CHNH2* → CNH2* + H* on Mo(111) was studied in harmonic transition-state theory on rev-vdW-DF2 (remark: this method missed its lab check on barriers), where its log10 of the forward rate constant in s⁻¹ at 200 °C equals 11.9, its log10 of the forward rate constant in s⁻¹ at 300 °C equals 12.1, its log10 of the forward rate constant in s⁻¹ at 400 °C equals 12.2 and its log₁₀(k_−1/s⁻¹), reverse step, per site with θ = 1 for each reacting adsorbate, T = 300 °C equals 5.5.
Within harmonic transition-state theory on r2SCAN+rVV10//rev-vdW-DF2, the reaction C2H2* + O* → CHC* + OH* on the Ru(0001) surface (remark: the same calculation in rev-vdW-DF2 missed its lab check on barriers) is found to have a log10(kf/s⁻¹) at 200 °C, per site at unit coverages of -5.7, a log10(kf/s⁻¹) at 300 °C, per site at unit coverages of -2.3, a log10(kf/s⁻¹) at 400 °C, per site at unit coverages of 0.0 and a log₁₀(k_−1/s⁻¹), reverse step, per site with θ = 1 for each reacting adsorbate, T = 300 °C of 2.8.